Calculated properties

At the r2SCAN on HSE06 geometries level, Cu on Zn's site next to interstitial H in wurtzite ZnO (P63mc) (charge +1, spin 1/2, about Cs symmetry, nucleus: Zn with 4 O at 1.96 to 1.98 Å, 3.37 Å from the atom with the most spin, mean of 2 alike) shows a CQ(⁶⁷Zn) of 5.64 MHz and a spin density integrated over the atom's Voronoi cell of 0.002 electrons.